First-principles data

α-quartz silica (space group P3_221), complex formed by Sn replacing Si and Al replacing Si (Sn_Si–Al_Si), charge +1, spin 1, about C1 symmetry, nucleus: Sn with 4 O at 1.87 to 2.05 Å, part of the defect, 2.05 Å from the atom with the most spin
functional: PBEsol on HSE06 geometries
remark: HSE06, which gave the structure, may spread the hole too far; the isotropic part lacks core polarization
¹¹⁹Sn isotropic hyperfine parameter: 104 MHz
anisotropic part (A∥ − a)/2 of the ¹¹⁹Sn hyperfine interaction: 3.09 MHz

zinc-blende GaAs (space group F-43m), N on As's site next to Sn on Ga's site, charge 0, spin 1/2, about C3v symmetry, nucleus: Sn with 1 N at 2.37 Å and 3 As at 2.67 to 2.68 Å, part of the defect, 2.37 Å from the atom with the most spin
functional: DD-PBE0 on HSE06 geometries
remark: a mean over unlike nuclei or directions; the isotropic part lacks core polarization
¹¹⁹Sn isotropic hyperfine parameter: -7544 MHz
anisotropic part (A∥ − a)/2 of the ¹¹⁹Sn hyperfine interaction: -28.6 MHz

rutile SnO2 (space group P42/mnm), Co on Sn's site, charge -1, spin 2, about D2h symmetry, nucleus: Sn with 6 O at 2.03 to 2.09 Å, 3.68 Å from the atom with the most spin, mean of 4 alike
functional: HSE06
remark: the isotropic part lacks core polarization
¹¹⁹Sn isotropic hyperfine parameter: -2.23 MHz
anisotropic part (A∥ − a)/2 of the ¹¹⁹Sn hyperfine interaction: -1.05 MHz

cubic diamond (carbon), complex formed by Sn on a lattice site and O on a lattice site (Sn_C–O_C), charge -1, spin 1/2, about C1 symmetry, nucleus: Sn with 1 O at 1.84 Å and 7 C at 1.92 to 2.56 Å, part of the defect, 2.52 Å from the atom with the most spin
functional: r2SCAN on HSE06 geometries
remark: the isotropic part lacks core polarization
¹¹⁹Sn isotropic hyperfine parameter: 217 MHz
anisotropic part (A∥ − a)/2 of the ¹¹⁹Sn hyperfine interaction: -5.46 MHz